Simulation summary

| Compound | Symmetry | Case | Theory | Remark | Substitution energy [eV] |
|---|---|---|---|---|---|
| IrRu₃ | P6₃/mmc | nickel substitutional on ruthenium (NiRu), sublattice concentration 1/18 | PET-OMat-S (machine-learned potential) | - | 0.44 |
| ZnFeLa₂C | P4/mmm | indium substitutional on zinc (InZn), sublattice concentration 1/6 | PET-OMat-S (machine-learned potential) | - | -0.13 |
| GdTaO4 | P2/c | Nb substituting for Ta, 1 in 4 | DFT-r2SCAN | doubtful: it includes the strain energy of another functional's geometry | 0.49 |
| ZnSiSb₂ | I4̄2d | phosphorus substitutional on antimony (PSb), sublattice concentration 1/32 | DFT-r2SCAN | - | -0.35 |
| chalcopyrite copper gallium disulfide | - | germanium substitutional on sulfur (GeS), sublattice concentration 1/16 | DFT-r2SCAN | - | 2.82 |
| 2H-niobium(IV) selenide | - | oxygen substitutional on selenium (OSe), sublattice concentration 1/16 | HSE06+D3(BJ) | doubtful: the cells may differ in a second way, such as a distortion that only some of them made, so their differences needn't come from the stated change | -1.68 |
| Y2Au2Pb | P42/mnm | Sb substituting for Pb, 1 in 8 | vdW-DF3-opt2 | doubtful: it includes the strain energy of another functional's geometry | -0.36 |
| AlGaAg₆ | P4/mmm | cadmium substitutional on silver (CdAg) (next to 8 Ag and 4 Ga), sublattice concentration 1/24 | r2SCAN+D3(BJ) | - | 0.03 |
| Zn₂NiSr₂P₃ | P6₃/mmc | barium substitutional on strontium (BaSr), sublattice concentration 1/12 | DFT (LDA) | doubtful: it includes the strain energy of another functional's geometry | 0.38 |
| GaInAsSb | P3m1 | zinc substitutional on gallium (ZnGa), sublattice concentration 1/9 | vdW-DF-C09 | doubtful: it includes the strain energy of another functional's geometry | 0.70 |
| Ca2Pd4SnGe3 | P-4m2 | Si substituting for Ge (4-fold site), 1 in 12 | DFT-r2SCAN | - | 0.02 |
| Ti₆N | C2/m | hafnium substitutional on titanium (HfTi), sublattice concentration 1/24 | r2SCAN+SOC | doubtful: it includes the strain energy of another functional's geometry | 0.19 |
| GeSi4 | I41/a | Sb substituting for Ge, 1 in 8 | rev-vdW-DF2 | doubtful: it includes the strain energy of another functional's geometry | 1.14 |
| GaZr₄Si | I422 | aluminum substitutional on gallium (AlGa), sublattice concentration 1/4 | MACE-MPA-0 (machine-learned potential) | - | 0.42 |
| lead(IV) oxide | Pnma | gallium substitutional on lead (GaPb), sublattice concentration 1/8 | DFT (LDA) | doubtful: it includes the strain energy of another functional's geometry | 0.21 |
| C40 CrSi2 | P6222 | Sn substituting for Cr, 1 in 9 | DFT-r2SCAN | - | 7.63 |
| Ag₃CrS₄ | I4̄2m | arsenic substitutional on sulfur (AsS), sublattice concentration 1/16 | DFT-PBEsol | - | 1.38 |
| B-Ta2O5 | C2/c | Ag substituting for Ta, 1 in 8 | vdW-DF2 | doubtful: it includes the strain energy of another functional's geometry | 14.06 |
| Sc₂LaMg₉ | C2/m | zirconium substitutional on scandium (ZrSc), sublattice concentration 1/6 | DFT-r2SCAN | - | 0.51 |
| A15 IrTi₃ | - | molybdenum substitutional on iridium (MoIr), sublattice concentration 1/8 | PET-OMat-S (machine-learned potential) | - | 2.74 |
| hexagonal tantalum diboride | - | oxygen substitutional on boron (OB), sublattice concentration 1/16 | DFT-HSE06 | doubtful | 1.07 |
| Sn₇Ge₆Si₃ | Pm | indium substitutional on tin (InSn) (site 1 of 7), sublattice concentration 1/14 | DFT-PBEsol | - | 0.27 |
| A15 IrMo₃ | - | tin substitutional on iridium (SnIr), sublattice concentration 1/8 | optB88-vdW | doubtful: it includes the strain energy of another functional's geometry | 0.86 |
| Al₂Ga₅ScN₈ | Cm | iron substitutional on gallium (FeGa) (site 5 of 5), sublattice concentration 1/10 | SevenNet-0 (machine-learned potential) | - | 2.31 |